Calculations on IrRuO4 (No. 4) (SL with (m, n) = (2, 2)) with r²SCAN yield an average distance between Ru and its 6 nearest neighbours of 1.987 angstrom and an average distance between Ir and its 6 nearest neighbours of 2.002 angstrom.